DFT results

With TASK, we obtain for O_i point defect near the SiO2-on-Si3N4 interface (0.5 Å into the amorphous SiO2 from interface 2, bonded to 2 Si at charge +2, bonded to 2 Si at charge -2) (remark: one site in one model; includes a wider rearrangement of the stack; the same calculation in HSE06 missed its lab check) a thermodynamic transition level ε(+1/0) relative to the valence band maximum of amorphous Si3N4 of 0.39 eV.